DFT results

Formula	Case	Method	Remark	Isotropic hyperfine constant a_iso of vanadium-51 [MHz]	⁵¹V anisotropic hyperfine coupling constant b (A_∥ = A_iso + 2b) [MHz]
silicon	vanadium interstitial defect neighboring Au at a substitutional site, charge 0, spin 1, about C3v symmetry, nucleus: V with 9 Si at 2.46 to 2.75 Å and 1 Au at 2.58 Å, part of the defect and with the most spin	DD-PBE0 on HSE06 geometries	transition-metal guests' couplings missed their lab check; the orbital term is left out, and may be large	-90.8	-23.9